First-principles data

1. amorphous SiO2 with 4.1 Si-CH3 per nm², Si atom (in a molecule with no bond to the surface; bonded to 3 O and C) of intact adsorbed (3-aminopropyl)triethoxysilane, coverage 0.69 per nm²: r2SCAN on r2SCAN+rVV10 geometries (remark: one small patch, and a learned potential made the glass) ground-state q$_{Bader}$(Si) 3.09 e, atoms-in-molecules (AIM) charge on Si with the core vacancy present and its charge counted 2.91 e, core-hole-induced increase in the adsorbate's Bader electron count (overestimates CT) 0.06
2. NH$_2$/NH-terminated β-Si$_3$N$_4$(10$\bar{1}$0) with 4.5 NH$_2$ nm⁻² and 4.5 NH nm⁻², surface Si atom (bonded to 4 N; 1.7 Å below the surface's top heavy atom; one of 6 alike): r2SCAN on r2SCAN+rVV10 geometries ground-state q$_{Bader}$(Si) 3.08 e, atoms-in-molecules (AIM) charge on Si with the core vacancy present and its charge counted 3.06 e
3. H-capped Si(111) with H bonded 1:1 to the top-layer Si atoms, surface Si atom (bonded to H and 3 Si; 0.9 Å below the adsorbate-free surface's top heavy atom) beside reacted NF3 (split into F2N (on Si) and F (on Si)), 0.87 nm⁻² coverage: r2SCAN on r2SCAN+rVV10 geometries (remark: other products may be lower) ground-state q$_{Bader}$(Si) 0.31 e, atoms-in-molecules (AIM) charge on Si with the core vacancy present and its charge counted -0.87 e